First-principles data

We ran r²SCAN on Ta2V3Rh (P6_3/mmc) and found that its interband contribution to ε_2 at 3 eV is 17 and its interband contribution to ε_2 at 5 eV is 15.

We ran r²SCAN on Ta2Ni2Ir (P4/mbm) and found that its calculated energy gap is 0.00 eV.

We ran r²SCAN+rVV10 on Sr3YS4 (Cmmm) and found that its formation enthalpy is -2.41 eV atom⁻¹.

When Fe4CoRh3 (P4/mmm) is calculated with r²SCAN + SOC, the local orbital moment on Co for spin quantisation along the c axis is 0.058 μB and the Co orbital magnetic moment (spin quantization axis along a) is 0.058 μB.